First-principles data

compound & space group & functional & remark & effective mass of electrons [m₀] \\
\hline
rhombohedral YCdInO4 & R3m & DFT-PBEsol & - & 0.20 \\
monoclinic SbScSe2Te & Cm & HSE06+D3(BJ) & - & 0.50 \\
monoclinic ScInN2 & P2/m & DFT-r2SCAN & - & 0.50 \\
trigonal Ca2CdZn3Se6 & P3m1 & DFT-r2SCAN & - & 0.17 \\
cubic Ba3GeO5 & P-43m & mBEEF & - & 0.45 \\
monoclinic Li6YLuP4 & C2/m & HISS & doubtful & 0.33 \\
monoclinic SnSiS2Se2 & C2 & DFT-r2SCAN & - & 0.89 \\
SrPbBr3Cl & Pmm2 & r2SCAN+rVV10 & - & 0.42 \\
Be2CdZnSe4 & P3m1 & DFT-r2SCAN & - & 0.19 \\
trigonal CsYW2O8 & P-3m1 & DFT-r2SCAN & - & 1.18 \\
tetragonal KInS2 & I-4m2 & mBJ & - & 0.38 \\
triclinic AlZn2SbSO5 & P1 & r2SCAN+D3(BJ) & - & 0.26 \\
trigonal NaCu3Se2 & P-3m1 & DFT-r2SCAN & - & 0.29 \\
monoclinic Li3TaSe3S & Cm & DFT-PBEsol & - & 1.24 \\
tetragonal RbNaLi2S2 & P4mm & DFT (LDA) & - & 0.33 \\
Au2HgCl3I & P1 & DFT-r2SCAN & - & 1.07 \\
K4AgCl5 & R-3m & DFT-r2SCAN & - & 0.65 \\
Hf2TiRu3Al6 & Imm2 & DFT-PBEsol & doubtful: the gap is so narrow that the bands may be inverted & 0.33 \\
monoclinic Sn5SiAs6 & Cm & r2SCAN+D3(BJ) & - & 0.12 \\
rhombohedral Mg3Zn2SeTe4 & R3m & DFT-HSE06 & - & 0.19 \\
Na3Sr3P2Sb & P-62m & DFT-HSE06 & - & 0.20 \\
orthorhombic Pb3CdSeTe3 & Amm2 & HISS & - & 0.19 \\
tetragonal KZn2AlO4 & I-42m & EV93 & - & 0.32 \\
Sr5S4Se & C2/m & DFT-PBEsol & doubtful & 0.39 \\